With r2SCAN, we obtain for SmAgUO5 (P-1, triclinic) a crystallographic density Dx of 8.02 g/cm³ and an energy relative to the most stable decomposition products of 40 meV/atom.
With r2SCAN, we obtain for FeAlB (Pmma, orthorhombic) a crystallographic density Dx of 5.34 g/cm³, an energy relative to the most stable decomposition products of 131 meV/atom, an atomization energy per atom of 4.96 eV atom⁻¹ and an electronic density of states at the Fermi level N(EF) of 0.33 per eV per atom.